DFT results

BiAl2Se4 (space group P4/nnc) by the study of doping limits (r2SCAN, against HSE06's band edges) → n-type doping limit below the conduction band minimum 0.42 eV
Nb2Pd3Se8 (space group Pbam) by HSE06 hybrid DFT → computed energy band gap 0.9 eV
Na2SnSe3 (space group Cc) by r2SCAN+rVV10 → calculated density 3.70 g/cm^3, ΔE vs. competing phases 51 meV atom⁻¹, atomisation energy per atom 3.20 eV atom⁻¹ [measured: Na2SnSe3 (orthorhombic): density = 3.86 g/cm³ (single crystal, calculated from X-ray cell)]
La3Al5O12 (space group Ia-3d), interstitial Zn by r2SCAN, against HSE06's band edges → depth ΔE of the deepest defect level from the closer of E_c and E_v 1.08 eV
CdPd3S4 (space group P42/m) by r2SCAN+rVV10 → calculated density 6.21 g/cm^3, ΔE vs. competing phases 101 meV atom⁻¹, atomisation energy per atom 3.81 eV atom⁻¹
defect chalcopyrite HgGa2Se4 by HSE06 hybrid DFT → computed smallest direct band-gap energy E_g,dir 1.86 eV, computed band-gap energy (incl. SOC) 1.71 eV [measured: smallest direct gap = 1.95 eV (thiogallate, 300 K, optical), band gap = 1.95 eV (defect chalcopyrite, 298 K)]
BaFe2Al9 (space group P6/mmm), (21-30) surface by r2SCAN meta-GGA → γ_surf 1.4 J/m²
BiAlO3 (space group R3m), (11-20) surface by r2SCAN meta-GGA → γ_surf 1.3 J/m²
(100) β-Ti2Se surface by r2SCAN meta-GGA → vacuum work function 4.0 eV
LaCu5Si3 (space group Cmcm) by r2SCAN meta-GGA → V/N 15 Å³ per atom
BiNiO(AsO4) (space group P21/c) by r2SCAN+U → net spin moment 0.0 Bohr magnetons per atom
Ni3GaSn2 (space group P6/mmm) by r2SCAN meta-GGA → calculated density 8.29 g/cm^3, ΔE vs. competing phases 41 meV atom⁻¹, atomisation energy per atom 4.10 eV atom⁻¹, DOS(E_F) 0.44 per eV per atom
Be15MoS16 (space group I-42m) by r2SCAN meta-GGA (remark: the magnetic order is undecided) → net spin moment 0.1 Bohr magnetons per atom
(31-1) Sc2Zr2N3 surface (space group C2/m) by RPA, on RPBE's structures → ΔE_ads of CO at the RPA level -3.50 eV
(11-23) RuIr2Si2 surface (space group P-6m2), alternative termination by r2SCAN meta-GGA (remark: perhaps lowered by a distortion) → γ_surf 1.2 J/m²
InAsS (space group P21/m) by r2SCAN+rVV10 → shear modulus G 23 GPa, E-modulus 57 GPa
PbCu7In8Te16 (space group I-4), (100) surface by r2SCAN meta-GGA → γ_surf 0.3 J/m²
Cu16In8Al7AsSe16S16 (space group P1) by r2SCANh → computed energy band gap 1.5 eV
MnCo (space group Pm-3m) by r2SCAN meta-GGA → E_form -0.1 eV atom⁻¹
BaAuO2 (space group C2/m) by r2SCAN, averaged at 300 K, over all directions → average effective mass of holes 1.27 m0
Pd2Au7 (space group P-31m) by r2SCAN meta-GGA → shear modulus G 29 GPa, E-modulus 82 GPa
Ge2TcSi21O48 (space group P1) by r2SCAN meta-GGA (remark: the magnetic order is undecided) → net spin moment 0.0 Bohr magnetons per atom
anticotunnite Cs2Se by r2SCAN+rVV10 → calculated density 4.46 g/cm^3, ΔE vs. competing phases -177 meV atom⁻¹, atomisation energy per atom 2.74 eV atom⁻¹ [measured: Cs2Se (phase not stated): density = 4.39 g/cm³ (pycnometric), cohesive energy = 2.85 eV per atom (heats of formation)]
CaSnSe2 (space group P4/mmm), (110) surface by r2SCAN meta-GGA → ionisation energy 3.6 eV